Calculated properties

amorphous Ga-Zn oxide (Ga:Zn = 2:1), O atom (bonded to 1 Ga and 3 Zn; 3.38 Å from the defect) at an O vacancy (charge 0; the missing O was bonded to 2 Ga and 2 Zn; nearest metals Zn at 2.1 Å, Ga at 2.2 Å, Ga at 2.2 Å, Zn at 2.3 Å and Ga at 3.5 Å)
functional: DFT-r2SCAN
remark: such values missed their lab check; a learned potential made the glass; the sign means little, as η is near 1
¹⁷O C_Q: 1.23 MHz
quadrupolar asymmetry parameter η$_{Q}$: 1